[ωB97M-V/SMD//B3LYP-D4] the aqueous cleavage of the Si-O bond of SiF3-OSi(OSiH3)3 (a cluster model of SiO2) by HF2⁻, 3 further explicit waters, etchant at 1 mol/L, associative path (remark: this method missed its lab check; in ωB97M-V/SMD it lies below a neighboring minimum, so is no barrier from that side): Gibbs energy of the third transition state relative to the separated reactants (H transfer, 25 °C) = -48.4 kJ/mol
[HSE06-D3(BJ)//r²SCAN+rVV10] non-crystalline HfO₂ with 6.7 surface OH groups per square nanometer, (cyclopentadienyl)tris(dimethylamido)hafnium adsorbed on a full inhibitor layer of trimethoxy(propyl)silane (bound by Si(nPr)(OMe)3 + H* → SiC5H13O2* + CH4O; 2.5 per nm²), 1.19 nm² periodic slab model (remark: not checked against measurements; one patch of a glass that a learned potential made): molecular adsorption energy (negative if bound) = -0.73 eV
[r²SCAN+rVV10] freestanding Hf₀.₅Zr₀.₅O₂ membrane with (010) faces and 4 cation layers, derived from the polar oIII polymorph (Pca2_1), adsorbate-free, polar along c, Hf and Zr ordered in alternate layers (remark: not checked against measurements): mean bond length in cation layer 1 (counted from the surface, mean of both faces) = 2.080 Å, mean bond length in cation layer 2 (counted from the surface, mean of both faces) = 2.140 Å
[DFT (LDA)] 5-layer stack of InSe in AbbA BccB AbbA BccB AbbA stacking, site order: bottom to top, uppercase = anion (remark: not checked against measurements; the LDA lacks long-range dispersion): interlayer binding energy (per interface) = 10.19 meV/Å²